## tetragonal intermetallic HfAu2 (No. 139)
DFT-PBEsol results
DOS within ~0.2 eV of EF: 0.479 states/eV per atom
average Fermi velocity: 3.038 10⁵ m/s
intraband plasma frequency ωp (isotropic average): 2.954 eV
in-plane Drude plasma frequency: 3.092 eV
c-axis Drude plasma frequency: 2.657 eV
ρ0λ averaged over transport directions: 22.16 10⁻¹⁶ Ω m²